First-principles data

Crystal	Symmetry	Case	lab value	Theory	Remark	Result
ScTi2Ru3	P-3m1	(12-32) surface	-	r2SCAN	-	E_surf 2.7 J/m^2
Cs2CuCdGaS4	Cc, monoclinic	temperature: 300	-	Boltzmann equation in PET-MAD, on a structure that the potential relaxed and DFT didn't	-	orientationally averaged κ_ph at T = 300 K from the BTE with MLIP force constants 0.40 W/(m K); κ_ph at 300 K along the most thermally conductive direction, from the BTE using a machine learning potential (MLP) 0.45 W/(m K); phonon thermal conductivity κ_ph in the direction where it is lowest, from the Boltzmann equation with an ML potential at 300 K 0.32 W/(m K); highest-to-lowest directional ratio of lattice thermal conductivity κ_l at 300 K obtained by solving the BTE with a machine learning potential (MLP) 1.39; directionally averaged lattice thermal conductivity κ_L of the isotopically pure crystal at 300 K from the phonon BTE with an ML potential 0.40 W/(m K); average phonon linewidth-to-frequency ratio at 300 K from the Boltzmann transport equation with a machine-learned interatomic potential 6.68 %
Ag2PtO3	Cm, monoclinic	temperature: 300	-	Boltzmann equation in PET-MAD, on a structure that the potential relaxed and DFT didn't	-	coherence fraction κ_C/κ_L at 300 K (MLIP, BTE) 8.96 %; fraction of the scattering of heat-carrying phonons arising from four-phonon (4ph) processes at 300 K in a Boltzmann transport calculation with a machine learning interatomic potential (MLIP) 13.7 %; MLIP-BTE mean free path Λ_50 at 50% thermal conductivity accumulation at 300 K 5.9 nm; κ_lat (a axis, 300 K, MLIP-BTE) 1.98 W/(m K); lattice thermal conductivity along the b axis at 300 K from the Boltzmann transport equation with a machine-learning potential 1.72 W/(m K); c-axis κ_lat at 300 K from Boltzmann transport with a machine-learned force field 2.55 W/(m K)
Hf3TaC4	R-3m, rhombohedral	-	-	r2SCAN	-	bulk modulus B 269 GPa
NiSnO3	R-3, rhombohedral	-	-	r²SCAN+U	-	enthalpy of formation -1.6 eV/atom
CuCdBS3	Cc	-	-	a fit to the RPA's screening (on r²SCAN's bands)	-	range-separation parameter 1.29 Å⁻¹
GeTe	P213, cubic	-	-	HSE06	-	calculated smallest direct gap 0.53 eV
PbCu2WO6	Pbca, orthorhombic	-	-	r²SCAN+U	-	calculated smallest direct gap 1.88 eV
ScAlO3	R-3	-	-	G0W0 from r²SCAN, with spin-orbit coupling where it matters, averaged at 300 K, over all directions	-	average hole effective mass (G0W0) 3.02 m_0
ordered Zr0.25Ti0.75O2	P2, monoclinic	-	-	r²SCANh	-	enthalpy of formation -3.4 eV/atom
SrCa2PbSe3S	P4/mmm, tetragonal	-	-	r2SCAN	-	bulk modulus B 51 GPa
Ca7LaPt2	C2, monoclinic	-	-	r²SCAN, for the best-conducting or the mean polarisation	above a zero of ε1 at 0.19 eV that is too damped to count	lowest plasmon energy for the most conductive or the average polarisation 7.17 eV
Ba5B4O10F2	C2/c, monoclinic	-	-	r2SCAN	-	bulk modulus B 69 GPa
CaGeTe2	R-3m, rhombohedral	-	-	r²SCAN+rVV10	-	enthalpy of formation -0.9 eV/atom
NbSe2	R-3m, rhombohedral	-	NbSe2 (P63/mmc): bulk modulus = 41 GPa	r²SCAN+D4	-	bulk modulus B 37 GPa
GaO	I4/mmm	-	-	r2SCAN	-	r2SCAN high-frequency relative permittivity 4.40